Compound, Case, Functional, Remark, "Ir 4f7/2 BE (vs. E_F, one-point calibration to experiment) [eV]", ΔE_B(Ir 4f7/2) relative to the substrate line [eV]
bare Ir(111) surface, "surface Ir atom (bonded to 9 Ir, and to N and Ti of the adsorbate; 0.2 Å above the adsorbate-free surface's top heavy atom) beside the adsorbed product of the step Ti(NMe2)3* → Ti(NMe2)2* + NMe2* (earlier: Ti(NMe2)4 dissociates at its bond to NMe2), θ = 0.98 nm⁻²", PBEsol ΔSCF on r²SCAN+rVV10 geometries, "its lab check passed, but had no case like this; the product may have lower forms", 60.72, -0.09